Mg₂Y₂Ag₃Au in I4mm, #107
functional: r2SCAN
density of states within about 0.4 eV of the Fermi level: 0.520 states/eV per atom
shear modulus (Hill average): 28.77 GPa
Young's modulus (Hill average): 75.97 GPa
energy of mixing from MgYAu2 and MgYAg2 in the P4/mmm structure: -7.122 meV/atom
Poisson's ratio (Hill average): 0.320
longitudinal speed of sound in a polycrystal: 3.830 km/s